crystal & space group & system & functional & remark & result \\
\hline
Ge4Se3S & P-1 & interstitial Cu, an ordered alloy, in the growth that favours it most, with chemical potentials relative to the elements of -0.37 eV for Cu & r2SCAN+rVV10 with HSE06 band edges + a hydrogenic model with r2SCAN's band mass & a lower state may be missing; not checked against measurements & defect formation energy of the 0 charge state for E_F at the valence band edge 1.89 eV \\
3C-gallium(III) phosphide & - & point defect Cr_{i}, best-case growth conditions for incorporation, μ_Cr = -0.14 eV with the elemental standard state as zero & r2SCAN with HSE06 band edges & a lower state may be missing; the defect may not keep this charge in a larger cell; not checked against measurements & defect formation energy of the -2 charge state for E_F at the valence band edge 8.43 eV \\
ScAl7N8 & Cm & P on N's site, an ordered alloy, on the 2a site with 4 Al neighbours at a mean 1.94 Å, in the growth that favours it most, with chemical potentials relative to the elements of -2.08 eV for P and -3.05 eV for N & r2SCAN with HSE06 band edges & not converged with the cell's size; the host itself is unstable; the chemical potentials are unsure; not checked against measurements & defect formation energy of the -1 charge state for E_F at the valence band edge 7.75 eV \\
zinc-blende InAs & F-43m & interstitial Mg, in the growth that favours it most, with chemical potentials relative to the elements of -0.82 eV for Mg & r2SCAN+rVV10 with HSE06 band edges & a lower state may be missing; not checked against measurements & defect formation energy of the +2 charge state for E_F at the valence band edge -0.11 eV; defect formation energy at mid-gap 0.32 eV \\